Computed values

Rb$_{2}$NaLiSe$_{2}$ (space group Ibam) by r2SCAN+rVV10 -> n-type DOS effective mass 0.27 m0, conduction-band effective DOS at 300 K 3.6e+18 per cm³, energy separation to the next conduction band 0.92 eV, m$_{h}$* 1.8 m0, valence-band density-of-states effective mass 3.0 m0, effective density of states at the valence band edge at 300 K 1.3e+20 per cm³
Gd$_{3}$Al$_{5}$O$_{12}$ garnet by DFT (r2SCAN) -> n-type DOS effective mass 1.9 m0, conduction-band effective DOS at 300 K 6.8e+19 per cm³, separation between the lowest conduction band and the next one of the same spin 0.11 eV, m$_{h}$* 19 m0, valence-band density-of-states effective mass 14 m0, effective density of states at the valence band edge at 300 K 1.3e+21 per cm³
pyrochlore Lu2V2O7 (space group Fd-3m) by r2SCAN+U -> n-type DOS effective mass 0.57 m0, conduction-band effective DOS at 300 K 1.1e+19 per cm³, separation between the lowest conduction band and the next one of the same spin 0.00 eV, energy distance to the bottom of the conduction band of opposite spin 1.00 eV, m$_{h}$* 6.3 m0, valence-band density-of-states effective mass 15 m0
Rb$_{2}$CaH$_{2}$Cl$_{2}$ (space group I4/mmm) by r2SCAN+rVV10 -> n-type DOS effective mass 2.1 m0, conduction-band effective DOS at 300 K 7.7e+19 per cm³, energy separation to the next conduction band 0.70 eV, m$_{h}$* 7.4 m0, valence-band density-of-states effective mass 8.7 m0, effective density of states at the valence band edge at 300 K 6.5e+20 per cm³
Cs$_{5}$HI$_{4}$ (space group I4) by r2SCAN+rVV10 -> n-type DOS effective mass 1.6 m0, conduction-band effective DOS at 300 K 5e+19 per cm³, energy separation to the next conduction band 0.16 eV, m$_{h}$* 7.6 m0, valence-band density-of-states effective mass 9.8 m0, effective density of states at the valence band edge at 300 K 7.7e+20 per cm³
BaCm$_{2}$F$_{8}$ (space group C2/m) by DFT (r2SCAN) -> n-type DOS effective mass 46 m0, conduction-band effective DOS at 300 K 7.8e+21 per cm³, separation between the lowest conduction band and the next one of the same spin 0.00 eV, m$_{h}$* 29 m0, valence-band density-of-states effective mass 19 m0, effective density of states at the valence band edge at 300 K 2e+21 per cm³
Na3PuV2Se6 (space group C2/m) by DFT (r2SCAN) -> n-type DOS effective mass 7.7 m0, conduction-band effective DOS at 300 K 5.3e+20 per cm³, separation between the lowest conduction band and the next one of the same spin 0.01 eV, energy distance to the bottom of the conduction band of opposite spin 1.59 eV, m$_{h}$* 3.8 m0, valence-band density-of-states effective mass 4.4 m0
CuAlSiSe$_{4}$ (space group I$\bar{4}$) by DFT (r2SCAN) -> n-type DOS effective mass 2.0 m0, conduction-band effective DOS at 300 K 7.2e+19 per cm³, energy separation to the next conduction band 0.10 eV, m$_{h}$* 1.8 m0, valence-band density-of-states effective mass 7.2 m0, effective density of states at the valence band edge at 300 K 4.8e+20 per cm³